Si, interstitial H next to a Pd substitutional, charge 0, spin 1/2, about C1 symmetry, nucleus: Si with 4 Si at 2.35 to 2.37 Å, 5.89 Å from the atom with the most spin / r²SCAN on HSE06 geometries (remark: the isotropic part lacks core polarization) / isotropic ²⁹Si hyperfine parameter A_iso: -20.6 MHz / ²⁹Si anisotropic HFCC A_aniso (A∥ = A_iso + 2A_aniso): -3.51 MHz
4H-SiC, interstitial O next to interstitial N, 4H polytype, charge +2, spin 1/2, about Cs symmetry, nucleus: Si with 4 C at 1.85 to 1.90 Å, 2.77 Å from the atom with the most spin, mean of 2 alike / DFT-HSE06 (remark: the isotropic part lacks core polarization) / isotropic ²⁹Si hyperfine parameter A_iso: -52.3 MHz / ²⁹Si anisotropic HFCC A_aniso (A∥ = A_iso + 2A_aniso): -8.09 MHz
alpha-quartz SiO2 (P3221), Y on Si's site, charge 0, spin 1/2, about C1 symmetry, nucleus: Si with 4 O at 1.60 to 1.61 Å, 3.53 Å from the atom with the most spin / DD-PBE0 on HSE06 geometries (remark: the isotropic part lacks core polarization) / isotropic ²⁹Si hyperfine parameter A_iso: 1.51 MHz / ²⁹Si anisotropic HFCC A_aniso (A∥ = A_iso + 2A_aniso): -0.40 MHz
Si2N2O (Cmc21), Zn on Si's site, charge +1, spin 3/2, about C1 symmetry, nucleus: Si with 1 O at 1.61 Å and 3 N at 1.70 to 1.74 Å, 1.74 Å from the atom with the most spin, mean of 3 alike / PBEsol on HSE06 geometries (remark: not fully relaxed; the isotropic part lacks core polarization) / isotropic ²⁹Si hyperfine parameter A_iso: 7.94 MHz / ²⁹Si anisotropic HFCC A_aniso (A∥ = A_iso + 2A_aniso): 0.15 MHz
β-Si3N4 (P6_3/m, no. 176), substitutional P impurity at the N site, charge +1, spin 1/2, on the N site with 3 Si at a mean 1.73 Å, about C3h symmetry, nucleus: Si with 4 N at 1.72 to 1.73 Å, 4.38 Å from the atom with the most spin, mean of 6 alike / DD-PBE0 on HSE06 geometries (remark: this charge is never the stable one; the isotropic part lacks core polarization) / isotropic ²⁹Si hyperfine parameter A_iso: -0.61 MHz / ²⁹Si anisotropic HFCC A_aniso (A∥ = A_iso + 2A_aniso): -0.24 MHz